{"formula": "SiSe2", "sg": "I-42d", "xc": "r2SCAN+rVV10", "density [g/cm³]": 4.03, "cohesive energy [eV/atom]": 3.91, "experiment": "SiSe2 (phase not stated): density 3.665 g/cm³, cohesive energy 3.61 eV per atom (heats of formation)"}
{"formula": "Ca3LaGaSb4", "sg": "R3c", "xc": "DFT-r2SCAN", "magnetic moment [μB per atom]": 0.00}